Within DFT (PBEsol), LaRuSi2 (space group P21/m) is found to have a near-Fermi-level density of states (DOS, window half-width ≈ 0.4 eV) of 0.431 states/eV per atom.

Au4Pd3 (space group No. 71) was studied in r²SCAN+SOC (remark: doubtful: it includes the strain energy of another functional's geometry), where its formation enthalpy equals -0.1 eV/atom.

Within r2SCAN meta-GGA, an Al-for-Ge substitution (Al(Ge)) in ordered Sn0.5Ge0.125Si0.375 (space group No. 38) (1 in 4) is found to have a ΔE_sub of 0.5 eV.

Within HSE06 hybrid DFT, the (010) surface of Sr3Ir2Ga4 (space group No. 12) (8.9 Å film) is found to have a theoretical energy band gap of 0.0 eV.

The (110) surface of B19 TiPt (space group Pmma) (5.9 Å film) was studied in HSE06 hybrid DFT, where its electron work function equals 4.2 eV.

InGa4AlSb6 (space group No. 8) was studied in PET-MAD-S 1.6 (machine-learned potential), where its lowest optical phonon frequency at Γ (imaginary shown as negative) equals 44.62 cm^-1.

Within SevenNet-l3i5 (machine-learned potential), Si substituting for Ga in Ir2ZnGa (space group Fm-3m) (1 in 8) is found to have a ΔE_sub of -0.3 eV.

Within PBEsol+DMFT, Hf4Nb2C3N3 (space group P2/m) is found to have a max. long-lived d moment (PM state) of 0.093 μB and an instantaneous d-shell moment (maximum over sites) of 1.649 μB.

A Hf-for-Sc substitution (Hf(Sc)) (next to 2 As, 3 P and 1 Sb) in Sc6P3As2Sb (space group No. 2) (1 in 18) was studied in r2SCAN meta-GGA, where its ΔE_sub equals 0.4 eV.

Within r2SCAN meta-GGA, a Ga-for-Si substitution (Ga(Si)) (site 2 of 4) in ordered Si3.5Ge2.5C (space group No. 5) (3.57% Ga) is found to have a theoretical max. energy gap near E_F of 0.631 eV and a theoretical occupied-unoccupied gap of 0.000 eV.

A thin (0001)-oriented layer of Mg4PdZn2 (about 7 Å thick (on the ordered crystal's own axes), with Cd for the outermost Mg) was studied in DFT (PBEsol), where its electron work function equals 4.2 eV.

Within r2SCAN meta-GGA, MnFeCo3PtNi2 (space group No. 10) is found to have a Poisson's ratio (Voigt–Reuss–Hill average) of 0.325, a longitudinal sound speed in the polycrystalline material of 5.330 km s⁻¹, a shear sound speed (polycrystalline) of 2.712 km s⁻¹ and a Debye temperature from elastic wave velocities of 396.3 K.

Mg3RuPd2Sn3 (space group No. 189) was studied in PET-MAD-S 1.6 (machine-learned potential), where its Voigt–Reuss–Hill shear modulus equals 42.28 GPa, its Young's modulus (Voigt–Reuss–Hill average) equals 109.5 GPa, its single-crystal elastic constant C11 equals 158.2 GPa, its single-crystal elastic constant C12 equals 79.83 GPa, its single-crystal elastic constant C13 equals 55.29 GPa and its single-crystal elastic constant C33 equals 117.7 GPa.

Within optPBE-vdW, MnRhIrSi (space group No. 216) is found to have a magnetization M of 1.2 μB/atom.

A neutral Ta antisite on the Pt site (Ta(Pt)) in Ta4Pt (space group No. 87) (25-atom cell, Ta-rich) was studied in BEEF-vdW (remark: doubtful: it includes the strain energy of another functional's geometry), where its formation enthalpy equals -0.1 eV.

The (100) surface of LaRuFeP2 (space group No. 119) (5.9 Å film) was studied in HISS, where its electron work function equals 4.3 eV.

Within HSE06 hybrid DFT, a (111) film of Mg3Ga (about 12 Å thick, with Y for the outermost Ga) is found to have a near-Fermi-level density of states (DOS, window half-width ≈ 0.2 eV) of 0.575 states/eV per atom.

A Bi-for-Hg substitution (Bi(Hg)) in stannite Cu2HgSnTe4 (1 in 4) was studied in PET-MAD-S 1.6 (machine-learned potential), where its ΔE_sub equals 1.0 eV.

The (100) surface of Sn4PSe3 (space group I4/mmm) (8.7 Å film) was studied in HSE06 hybrid DFT, where its theoretical energy band gap equals 0.0 eV.

Within OFR2, an Ir-for-W substitution (Ir(W)) in alpha-WP2 (1 in 12) (remark: doubtful: it includes the strain energy of another functional's geometry) is found to have a ΔE_sub of 0.7 eV.

Within HISS, RbLiAg2Br4 (space group No. 23) is found to have a theoretical max. energy gap near E_F of 3.225 eV and a theoretical occupied-unoccupied gap of 3.225 eV.

Within HSE06 hybrid DFT, Rb2KNb3O9 (space group No. 156) is found to have a theoretical energy band gap of 4.1 eV.

Within DFT-LDA, a neutral Ba antisite on the In site (Ba(In)) (site 3 of 3) in BaAg6In6 (space group No. 12) (26-atom cell) is found to have a near-Fermi-level density of states (DOS, window half-width ≈ 0.4 eV) of 0.362 states/eV per atom.

A Ta-for-Sc substitution (Ta(Sc)) in ScPt2Si2 (space group No. 129) (1 in 8) was studied in DFT (PBEsol), where its near-Fermi-level density of states (DOS, window half-width ≈ 0.4 eV) equals 0.370 states/eV per atom.